hexagonal MoPt3Pd3 (0001) (P6_3/m, No. 176) (thickness t = 6.7 Å) was studied in r2SCAN, where its surface energy γ equals 1.8 J m⁻².
Within PBEsol, orthorhombic LaYIrGa (010) (Amm2, No. 38) (thickness t = 4.2 Å) is found to have a surface energy γ of 0.9 J m⁻².
tetragonal Au2Cu2SnSb (100) (I4mm, No. 107) (thickness t = 8.3 Å) was studied in PBEsol, where its surface energy γ equals 0.9 J m⁻².
Within BEEF-vdW, orthorhombic LaAlGe2 (001) (Cmcm, No. 63) (thickness t = 7.1 Å) (remark: doubtful: it includes the strain energy of another functional's geometry) is found to have a surface energy γ of 0.5 J m⁻².